First-principles data

crystal & symmetry & case & functional & remark & result \\
\hline
B2 RhMg & - & r2SCAN-relaxed structure & r2SCAN + Boltzmann transport with a constant relaxation time & this method missed its lab check on Hall coefficients for a constant mean free path & ordinary Hall coefficient for ω$_{cτ}$ ≪ 1 at 295 K (R$_{H}$ < 0 for electrons) 0.493 ×10⁻¹⁰ m³/C \\
HfSiO$_{4}$ in non-crystalline form & - & reaction Hf-O + H2O → Hf-OH + H-O of one molecule with one Hf-O bond, average of 3 typical bonds & r2SCAN+rVV10 & this method missed its lab check on reaction energies; a learned potential made the glass; the search is unsure in glasses with a metal; many such bonds gave no path; at some sites the attacked bond doesn't fully break & energy change on reaction, starting from the free gas and the gas-free glass (negative when favoured) -0.20 eV \\
am-Ga$_{2}$O$_{3}$ & - & O atom (bonded to 3 Ga at 1.87 to 1.96 Å), pristine structure from quench run 2 & r2SCAN with semicore states & such values missed their lab check; a learned potential made the glass & ¹⁷O quadrupolar coupling constant C_Q 5.57 MHz \\
NH$_{2}$(ads) on IrSi(011) (b < a < c setting) with outermost Si layer & - & - & optB88-vdW//rev-vdW-DF2 & the same calculation in rev-vdW-DF2 missed its lab check & formation energy relative to NH$_{3}$(g) and H$_{2}$(g) -0.95 eV \\
reaction [GeF$_{4}$(OH)(H$_{2}$O)]⁻ (octahedral, singlet) → [GeF$_{4}$(OH)]⁻ (trigonal bipyramidal, singlet) in water & - & reaction balanced with liquid water & r2SCAN-D4/SMD//B3LYP-D4 with no outer waters & not checked against measurements & ΔG° at 25 °C -0.9 kJ/mol \\
Sb2/Ta(110) & - & lowest-energy structure found, unreacted with the surface & r2SCAN+rVV10 & this method missed its lab check & energy per atom to break the cluster up completely into isolated adatoms on the surface -0.02 eV; single-atom removal energy, referenced to an isolated adatom on the surface -0.04 eV; binding energy per atom relative to free atoms (positive = bound) 4.71 eV \\
Al & Fm-3m & Ni on Al's site at the top of the slip by 1/6[11-2] on (111) & r2SCAN & - & shortest interatomic distance from Ni at the site adjacent to the fault plane (closest site) 2.591 Å; nearest-neighbor distance of Ni far from the fault 2.74 Å; ΔV$_{rel}$ at a site remote from the fault plane -8.9 Å³ \\
the gas-phase dissociative ionization e⁻ + TiCl(NH2)2 → TiCl(NH2)⁺ + NH2 + 2 e⁻ & - & - & PBE0-D3(BJ)//ωB97X-D3(BJ) & not checked against measurements & 0 K thermochemical threshold energy 11.09 eV \\
polar orthorhombic (Pca21) HfO2 with Mg on 3.12% of the cation sites and compensating vacancies on 1.56% of the O sites & - & (111) film at -2% biaxial strain, one quasi-random Hf31MgO63 cell, uniform polarization reversal with oxygen crossing the cation planes, through Pbcm & r2SCAN+rVV10 & - & average volume per cation in the transition-state structure 31.92 Å³; computed energy gap (at the transition state) 4.02 eV \\
a single Ti adatom on Cu(100) & - & - & PBEsol & the same calculation in r2SCAN+rVV10 missed its lab check on barriers & lowest hopping diffusion barrier 0.550 eV; adatom–substrate atom exchange barrier 0.769 eV \\
the transition state of the gas-phase ligand exchange SiCl(CH3)3 + SiH2Cl2 → SiCl2(CH3)2 + SiH2ClCH3 & - & singlet path & ωB97X-D3(BJ) & - & d(Si–C) of the breaking bond 2.11 Å; breaking-bond Si-C MBO 0.59; d(Si–Cl) of the breaking bond 2.42 Å; breaking-bond Si-Cl MBO 0.55; forming Si–Cl bond length 2.52 Å; forming-bond Si-Cl Mayer BO 0.48 \\
gas-phase electron–HNCO collision process yielding the HNC⁺ fragment ion, a neutral O atom and 2 free electrons & - & parent molecule: isocyanic acid & B2GP-PLYP-D3(BJ)//ωB97X-D3(BJ) & this method's mean absolute error is over its lab check's limit & 0 K thermochemical threshold energy 17.81 eV \\
O vacancy with added H and F near the interface of amorphous HfO$_{2}$ on amorphous InGa$_{3}$Zn$_{2}$O$_{8}$ & - & a-InGa$_{3}$Zn$_{2}$O$_{8}$ side of interface 1, d = 0.7 Å & HSE06 & one site in one model; includes a wider rearrangement of the stack; the passivant doesn't stay bonded at the defect; not checked against measurements & binding energy (positive if bound) relative to a free H atom and a free F atom (charge +1 before and after) 6.67 eV \\
Ru(cyclo[C(CHCH3)CHCHCHCH])(dmpd) adsorbed on Ru(0001) & - & dmpd: 2,4-dimethylpentadienyl & rev-vdW-DF2 & - & d(Ru–H) in the adsorbate 1.93 Å \\
a-SiO$_{2}$ with a surface OH coverage of 4.1 per nm² & - & reaction O-H* + HfCpCl3 → O-HfCl3* + CpH (HfCpCl3 = trichloro(cyclopentadienyl)hafnium) at a full inhibitor layer of acetic acid (bound by AcOH + OH* → C2H3O2* + H2O; 3.4 per nm²), less one molecule per cell,, 1.45 nm² surface unit cell & r2SCAN+rVV10 & one patch of a glass that a learned potential made; the slab has a lower form & reacting H···C separation at the transition state 1.39 Å; reacting Hf···O separation at the transition state 2.14 Å; reacting O···H separation at the transition state 1.26 Å; TS Hf–C distance (reacting, shortest of 5) 2.55 Å; longest reacting Hf–C bond distance in the transition-state structure, of 5 3.58 Å \\
free-standing (101)-cut membrane of rutile-structured TiO$_{2}$ (P42/mnm) comprising 6 cationic layers & - & (2×1) surface cell of 50 Å², 5 HF adsorbed per side & r2SCAN on r2SCAN+rVV10 geometries & not checked against measurements & surface formation energy (mean of both faces, relative to the crystal and free HF at 0 K) -1.19 J m-2; mean HF uptake energy per molecule, relative to the adsorbate-free film (negative if downhill) -1.515 eV \\
interstitial oxygen in amorphous indium gallium oxide (In:Ga = 1:2) & - & at a site where it rests at charge 0 as a peroxide ion, with O bonded to Ga at 2.01 Å, Ga at 2.10 Å, In at 2.45 Å, and O bonded to Ga at 1.94 Å, In at 2.33 Å & DD-PBE0 & a learned potential made the glass; not checked against measurements, and a related check on crystals missed; a single hole may be bound too weakly; one site in one model & effective U parameter (correlation energy) -1.06 eV \\
NH$_{2}$⁺ + Ga(NH$_{2}$)$_{2}$ + 2e⁻ fragmentation channel of gas-phase Ga(NH$_{2}$)$_{3}$ under electron impact & - & - & B2GP-PLYP-D3(BJ)//ωB97X-D3(BJ) & not checked against measurements & 0 K thermochemical threshold energy 14.89 eV \\
the aqueous conversion of [Ga(NO2)(H2O)5]²⁺ (octahedral, singlet, ligand bound by 1 O) to [Ga(NO2)(H2O)5]²⁺ (octahedral, singlet, ligand bound by 1 N) & - & ligand, in any protonation state: nitrite & r2SCAN-D4/SMD//B3LYP-D4 with no outer waters & not checked against measurements & ΔG° at 25 °C 11.7 kJ/mol \\
the aqueous equilibrium [Sb(OH)2(H2O)2]⁺ ⇌ [Sb(OH)3] + H2O + H⁺ & - & - & ωB97M-V/C-PCM//B3LYP-D4 with no outer waters and a literature proton hydration energy & the same calculation in ωB97M-V/SMD missed its lab check & pKa value at 25 °C -7.2 \\
the gas-phase ion-pair formation e⁻ + AlCl2(NHMe) → AlCl2⁻ + NHMe⁺ (rearranged) + e⁻ & - & - & B2GP-PLYP-D3(BJ)//ωB97X-D3(BJ) & not checked against measurements & 0 K thermochemical threshold energy 7.96 eV \\
gas-phase reaction SiI3N(C(CH3)(NCH3))(CH3) → SiI3NHCH3 + CH3NCCH2 & - & - & PBE0-D3(BJ) & not checked against measurements & ΔH_298K of reaction 176.4 kJ/mol; reaction entropy at 298 K and 1 bar 203 J/(mol K) \\
the gas-phase reaction In(NEt2)3 + NH3 → In(NH2)(NEt2)2 + HNEt2 & - & - & ωB97M-V//PBE0-D3(BJ) & not checked against measurements; the saddle lies below the separated products; the reactants first form a complex; the barrier from the reactants' complex may be much higher & Δ‡H (one step, 298 K, from separated reactants) -26.3 kJ/mol; G$_{TS}$ − ΣG(separated reactants) at 298 K and 1 bar, one step 26 kJ/mol; G$_{TS}$ − ΣG(separated reactants) at 500 K and 1 bar, one step 60 kJ/mol; G$_{TS}$ − ΣG(separated reactants) at 700 K and 1 bar, one step 93 kJ/mol \\
monoclinic HfO2 & P21/c & Al on Hf's site next to Si on Hf's site, charge -1, atom: O with 1 Si at 1.66 Å, 1 Al at 1.99 Å and 1 Hf at 2.15 Å, 1.7 Å from the defect & r2SCAN & - & O Bader charge q (ground state) -1.55 e; Bader charge difference Δq of O (defective minus pristine crystal) -0.26 e \\